First-principles data

An O atom (bonded to 2 Ga; 3.23 Å from the defect) at an O vacancy holding one H (charge +1; as H on metal; the missing O was bonded to 3 Ga; nearest metals Ga at 1.7 Å, Ga at 1.8 Å, Ga at 2.2 Å, Ga at 3.5 Å and Ga at 3.5 Å) in amorphous Ga-Zn oxide (Ga:Zn = 5:1) was studied in r2SCAN meta-GGA (remark: such values missed their lab check; a learned potential made the glass), where its ¹⁷O NMR quadrupolar coupling parameter C_Q equals -5.28 MHz and its quadrupolar asymmetry parameter ηQ equals 0.86. The mean line of the regular As atoms inside the In0.5Ga0.5As in a stack of pseudomorphic In0.5Ga0.5As layer on an InP(001) substrate was studied in PBEsol on HSE06 geometries (remark: one small model of the interface; the alloy is an ordered stand-in), where its standard deviation of per-atom As 3d shifts in the initial-state approximation equals 0.00 eV. Within r2SCAN meta-GGA, sulfur replacing iridium at the intrinsic stacking fault on the (111) plane in Ir (space group Fm-3m) (remark: this method missed its lab check; a lower structure may be missing) is found to have a change in fault energy per 1% of sites, estimated for a dilute random solid solution of -27.9 mJ/m². Within transition-state theory on HSE06-D3(BJ)//r2SCAN+rVV10 with a CCSD(T) cluster correction, the etch step (*O)2SiF2 + CH2F2(g) → (*O)SiF3 + *OCH2F (CH2F2 breaking the Si-O back bond; once the site has reacted with 1 HF) on α-cristobalite SiO2(101) surface with 4.9 single silanols/nm² (1.63 nm² cell) (remark: r2SCAN+rVV10 missed its lab check on barriers) is found to have a log10 of the reaction rate per free site in s⁻¹ from the gas phase at 1 Torr and 25 °C of -37.9, a log10 of the reaction rate per free site in s⁻¹ from the gas phase at 1 Torr and 250 °C of -21.1, a log10 of the reaction rate per free site in s⁻¹ from the gas phase at 1 Torr and 600 °C of -11.9, a log₁₀[k(25 °C)/s⁻¹] for reaction from the adsorbed complex of -31.9, a log₁₀[k(250 °C)/s⁻¹] for reaction from the adsorbed complex of -13.3 and a log₁₀[k(600 °C)/s⁻¹] for reaction from the adsorbed complex of -3.4. gaseous PhCN (name: benzonitrile) was studied in ωB97M-V//ωB97X-D3(BJ), where its C 2p character of the excess-electron orbital in the relaxed anion equals 84 %, its N 2p character of the excess-electron orbital in the relaxed anion equals 13 % and its root-mean-square radius of the excess electron's orbital at the optimized anion geometry equals 2.4 angstrom. a parallel bilayer of GaS on H-MoTe2 in AbA BccB stacking (sites lettered from the bottom, anions in capitals, strained to a common lattice) was studied in rev-vdW-DF2 (remark: not checked against measurements; sensitive to the choice of valence shells), where its perpendicular distance between facing atomic planes of neighbouring layers equals 3.277 angstrom. Within RPBE//rev-vdW-DF2, the reaction SiCl* → Cl* + Si* on Si-terminated ZrSi2(021) (axes c < a < b) (remark: not checked against measurements) is found to have a reaction energy with each species adsorbed separately of -0.15 eV. Within scalar-relativistic r2SCAN, a two-atom system of uncharged Sr and Zr in free space (lowest electronic state found, spin-unrestricted) is found to have an expectation value of the S² operator with the atoms 0.7 Å apart of 2.00, an expectation value of the S² operator with the atoms 0.8 Å apart of 2.01, an expectation value of the S² operator with the atoms 0.9 Å apart of 2.01, an expectation value of the S² operator with the atoms 1 Å apart of 2.02, an expectation value of the S² operator with the atoms 1.1 Å apart of 0.00 and an expectation value of the S² operator with the atoms 1.2 Å apart of 2.00. Within RPBE//rev-vdW-DF2, the formation of Al* and Cl* from AlCl* on an Al3Ti(110) slab with Al termination is found to have an ETS − EIS, with the adsorbed reactant as initial state of 0.73 eV and an apparent activation barrier, referenced to the gas-phase reactant of -1.05 eV. Within HSE06//r2SCAN+rVV10, the removal of one surface atom as AlBr3(g) on hydroxylated α-Al2O3(0001) at 15.3 bridging OH per 100 Å², after replacing 5.1 OH per 100 Å² by Br (1.37 nm² cell) (remark: not checked against measurements; a rebuilt layer, which a real surface needn't reach; an upper bound) is found to have an energy cost of removal at the easiest site found, with any ligands abstracted from the surface of 2.38 eV. Au on Mo's site in 2H-MoS2 (space group P63/mmc) was studied in DD-RSH-CAM (remark: spin-orbit coupling matters here, and is left out; less sure for a partly filled d or f shell), where its trap level Et − Ev (−/0) equals 0.69 eV and its trap depth Ec − Et (−/0) equals 0.78 eV. Within transition-state theory on HSE06-D3(BJ)//r2SCAN+rVV10, the reaction Te (adatom) + Si (top layer) → Te (top layer) + Si (adatom) (an adatom's exchange into the top layer) on clean Si(001)-2×1, strained by +1.5% in its plane (2.44 nm² cell) (remark: not checked against measurements; a bare dimer is flat rather than buckled in some state; a lower path may exist; a structure isn't fully relaxed; on this stretched face a flat dimer may be lower) is found to have a lg(k/s⁻¹) at 400 °C of -4.4, a lg(k/s⁻¹) at 600 °C of -0.3, a lg(k/s⁻¹) at 800 °C of 2.2 and a lg(k/s⁻¹) at 1000 °C of 4.0. HF adsorbed on GaN(10-10), with one OH on each top Ga and one H on each top N (coverage 1.01 per nm², intact) was studied in ωB97M-V//r2SCAN+rVV10 (remark: not checked against measurements), where its adsorption energy E_ads (negative = exothermic) equals -0.73 eV. the reaction IrOF2(g) → IrOF(g) + F(g) was studied in CCSD(T)//ωB97X-D3(BJ) (remark: not checked against measurements; some of this molecule's thresholds have a large triples correction), where its bond dissociation energy at 0 K equals 2.98 eV. the surface reaction MoO2Cl2(ads) + B(ads) → MoO2Cl(ads) + BCl(ads) on Mo(321) was studied in optB88-vdW//rev-vdW-DF2 (remark: this method puts whole depositions too far uphill), where its reaction energy with each species adsorbed separately equals 0.12 eV. the reaction CHCHCHCHCHC* → CHCHCHC* + C2H2* on Al-terminated γ-TiAl(110) was studied in r2SCAN+rVV10//rev-vdW-DF2 (remark: not checked against measurements; the slab's lower magnetic state isn't used), where its reaction energy with each species adsorbed separately equals -0.75 eV. a parallel-plate capacitor of wurtzite-type Al0.67Sc0.33N(0001) with both Al(111) plates grounded (8 cation planes thick, ordered alloy with zigzag chains of the rarer cation, fcc Al strained to fit the film, abrupt single-domain model, with 1/3 N removed for each outermost cation at its top interface) was studied in LDA on r2SCAN+rVV10 geometries (remark: not checked against measurements; an electrode reconstructed), where its up-polarity energy with respect to down polarity equals 0.22 J/m². Within r2SCAN with HSE06 band edges, C_O in t-HfO2 is found to have a most positive stable charge of 6 e and a lowest thermodynamically stable charge state of -2 e. A Ga atom (with a share of the trapped electrons; neighbours O at 1.86, 1.86 and 1.94 Å; nearest metal Ga at 2.46 Å; 3.51 Å from the defect) at an O vacancy holding one H (charge -1; as H on metal; the missing O was bonded to 2 In and 2 Zn; nearest metals In at 2.0 Å, Zn at 2.0 Å, In at 2.5 Å, Zn at 2.8 Å and Ga at 3.6 Å) in non-crystalline InGaZnO4 was studied in r2SCAN ΔSCF (remark: not checked against measurements; a learned potential made the glass; it may ionize in a larger cell; metals trap two of the electrons, and in HSE06 such forms are almost never as stable as charge +1; without the cell's charged background, about 0.2 eV higher per unit of positive charge), where its gallium 2p core-level binding energy minus its mean value in the film without defects equals -1.06 eV. the gas-phase dissociative ionization e⁻ + ZrCl(NMe2) → ZrCl + NMe2⁺ + 2 e⁻ was studied in PBE0-D3(BJ)//ωB97X-D3(BJ) (remark: not checked against measurements; a ground state's spin is unsure; the ion is taken intact, though it has a lower isomer), where its 0 K thermochemical threshold energy equals 12.59 eV. Within r2SCAN+rVV10//rev-vdW-DF2, the sublimation 1/2 Al2(tBu)2(NEtMe)2Cl2(s) → AlC7ClH17N(g) (molecular crystal, space group P-421c, 4 formula units per primitive cell) (remark: the same calculation in rev-vdW-DF2 missed its lab check on differences between like compounds) is found to have a ΔE_sub (static, no vibrations) of 193.4 kJ/mol and a heat of sublimation at 298 K (approximated as static energy − 2RT) of 188.4 kJ/mol. The reaction Ge2H6(g) → GeH3* + GeH3* (dissociative adsorption) at the two atoms of one dimer (bare Si and bare Si) on otherwise H-covered Si(001)-2×1, with one Ge atom in the nearest like top site that isn't bonded to the site (2.36 nm² cell) was studied in RPBE//r2SCAN+rVV10 (remark: not checked against measurements), where its reactant adsorption energy (negative if bound) equals 0.23 eV and its product energy referenced to the separated reactants equals -1.86 eV. Within harmonic transition-state theory on optB88-vdW//rev-vdW-DF2, the reaction CH2C(C)C(CH2)CH2* → CH2C(C)C(CH)CH2* + H* on Ru(10-15) (remark: the same calculation in rev-vdW-DF2 missed its lab check on barriers) is found to have a log10 of the forward rate coefficient in s⁻¹ at 200 °C of 4.1, a log10 of the forward rate coefficient in s⁻¹ at 300 °C of 5.7, a log10 of the forward rate coefficient in s⁻¹ at 400 °C of 6.8 and a log10 of the reverse rate constant in s⁻¹ at 300 °C, per site at unit coverages of 3.0. the gas-phase dipolar dissociation CF3CH2CHF2 + e⁻ → CHF2CH2⁺ (rearranged) + CF3⁻ + e⁻ (parent molecule: 1,1,1,3,3-pentafluoropropane) was studied in PBE0-D3(BJ)//ωB97X-D3(BJ) (remark: not checked against measurements), where its 0 K thermochemical threshold energy equals 10.11 eV. The H_i-C_O complex in m-ZrO2 (charge +3, at a 3-fold site of O, C1 symmetry, local vibrational mode: the 4th highest of 5, mainly a stretch of O-C) was studied in r2SCAN meta-GGA (remark: its lab check passed, but had no case like this), where its harmonic vibrational frequency equals 950 1/cm, its harmonic wavenumber ν̃ with the defect's carbon-12 atom replaced by carbon-13 equals 928 1/cm and its ω_harm (¹⁶O→¹⁸O, one O at 1.44 Å from defect C) equals 932 1/cm. B_Ga in GaP (in the growth that favours it most, with chemical potentials relative to the elements of -0.26 eV for B and -0.35 eV for Ga) was studied in r2SCAN with HSE06 band edges (remark: not checked against measurements), where its defect formation energy at the valence band maximum (q = 0) equals 1.27 eV and its ΔHf (EF = E_VBM + Eg/2) equals 1.27 eV. Within PBEsol on rescaled r2SCAN geometries, a self-supporting film (orientation (110), thickness 0.62 nm) of RuSi (space group Pm-3m) (3 atomic layers, 300 K, current along [1-10]) (remark: not checked against measurements) is found to have a ballistic conductance divided by width (Gb/W) of 6.80 G₀/nm, a Sharvin conductance per unit area of 0.853 ×10¹⁵ S/m², a ballistic G/A as a fraction of the bulk value of 1.89 and a conductivity normalised by its bulk value at the same constant τ of 1.12. La_Pb in Pb2ZrTiO6 (space group R3m) (on the 3a site with 9 O neighbours at a mean 2.77 Å) was studied in HSE06 hybrid DFT (remark: a lower state may be missing; a further charge may be stable; this method missed its lab check), where its most positive stable charge equals 1 e and its lowest thermodynamically stable charge state equals 0.00 e. Within r2SCAN+rVV10, single In atom on freestanding 1T-SnS2 monolayer with two S vacancies at nearest sites on opposite faces (at the transition state for passing through) is found to have an absolute out-of-plane displacement from the sheet mid-plane of 0.33 angstrom, a Bader partial charge of indium of 0.48 e, a Hirshfeld spin moment of In of 0.01 μ_B, a spin moment of the whole cell (N↑ − N↓) of 1 μ_B, a shortest In-Sn distance of 2.64 angstrom and a structural deformation energy of the sheet of 2.85 eV. Within transition-state theory on rev-vdW-DF2//r2SCAN+rVV10, tricarbonyl(cycloheptatriene)molybdenum adsorbed on a full inhibitor layer of acetylacetone (enol) (bound by Hacac → C5H7O2* + ½ H2; 2.7 per nm²) on clean W(110) surface (1.48 nm² cell) (remark: not checked against measurements; with estimated vibrations) is found to have a decadic logarithm of the molecular desorption rate constant in s⁻¹ at 150 °C of 12.9. Within HSE06 hybrid DFT, an adatom of Al on free-standing monolayer GaSe (remark: the defect holds the carrier little better than the perfect sheet does; such values missed their lab check) is found to have a trap level Et − Ev (+/2+) of -0.63 eV, a trap depth Ec − Et (+/2+) of 3.48 eV and an ε(+2/+1) vs. vacuum of -6.94 eV. Within rev-vdW-DF2//r2SCAN+rVV10, the reaction N-H* + Ru(PhEt)(Et-chd) → N-Ru(Et-chd)(PhEt·H)* (Ru(PhEt)(Et-chd) = (1-ethyl-1,4-cyclohexadiene)(ethylbenzene)ruthenium) on a-Si3N4 with 4.3 NH2/nm² and 4.3 NH/nm² (1.16 nm² cell) (remark: r2SCAN+rVV10 missed its lab check on barriers; a lower path may exist; crowded by its periodic images; its edge-sharing tetrahedra may be unusually reactive; one patch of a glass that a learned potential made; the reference surface relaxed to a lower form; the slab has a lower form) is found to have a transition-state energy relative to the separated reactants of 1.05 eV.